Computed values

Formula & Symmetry & System & Method & Remark & Result \\
\hline
La2GeI2 & R-3m & sheet, 1 layer & hybrid DFT (HSE06) & - & E$_{vac}$ − E$_{CBM}$ 4.35 eV \\
Zr$_{3}$Ta$_{2}$Ti$_{3}$Si$_{8}$ & Pm & Va$_{Ti}$ (q = 0) defect (site 1 of 3), 32 atoms per supercell & DFT (r2SCAN) & - & average outward displacement of the defect's nearest neighbors -0.060 angstrom; largest atomic shift in the host crystal 0.126 angstrom \\
ScPt$_{2}$Si (110) & Cmcm & 6.9 Å thin film & mBEEF & doubtful: it includes the strain energy of another functional's geometry & specific surface energy 2.01 J/m^2 \\
Ca$_{3}$Al$_{2}$O$_{6}$ (101) & I4/mmm & 3.6 Å thin film & DFT (r2SCAN) & - & calculated electronic band gap 3.79 eV \\
La$_{10}$In$_{3}$Sb$_{3}$ & P$\bar{6}$2m & - & DFT (r2SCAN) & - & unit-cell parameter a 9.547 angstrom; lattice constant c 6.916 angstrom \\
BaYAgS$_{2}$Se & Cmcm & Sb$_{Se}$ defect, 1/6 substitution & DFT (r2SCAN) & - & substitution energy 3.09 eV \\
VFeSb & P6$_{3}$/mmc & - & PBEsol+DMFT & - & maximum long-time d-shell magnetic moment in the paramagnetic phase 0.660 Bohr magnetons; instantaneous d-shell moment (maximum over sites) 2.022 Bohr magnetons; quasi-particle mass in units of the bare band mass 1.694 \\
AgCl$_{4}$ & C2/m & - & r²SCAN+D3(BJ) & doubtful: two programs disagree under rev-vdW-DF2 & cell parameter along the b axis 13.01 angstrom \\
HfTi$_{2}$Te$_{5}$Se & Cc & - & HSE06+D3(BJ) & doubtful: it includes the strain energy of another functional's geometry & formation energy per atom -0.92 eV atom⁻¹ \\
Co$_{3}$Pd$_{2}$ & P3m1 & Ag$_{Pd}$ defect (site 2 of 4), Ag doping level: 25% & DFT (r2SCAN) & - & unit-cell parameter a 2.652 angstrom; lattice constant c 21.11 angstrom; average bond length at the dopant site (12 nearest neighbors) 2.747 angstrom; atomic volume change ΔΩ/Ω$_{0}$ 1.584 % \\
RbCdBiCl$_{6}$ & P312 & - & PET-OMAD-S (machine-learned potential) & - & C$_{44}$ 5.74 GPa; frequency of the highest optical mode at Γ in the computed cell 243.3 1/cm; VRH Poisson's ratio 0.342; polycrystalline longitudinal sound velocity 2.367 km s⁻¹; aggregate shear-wave velocity V$_{S}$ 1.161 km s⁻¹; Debye temperature from elastic wave velocities 121.1 K \\
La$_{2}$YSc (11$\bar{2}$0) & R3m & 5.3 Å thin film & hybrid DFT (HSE06) & - & work function φ 2.91 eV \\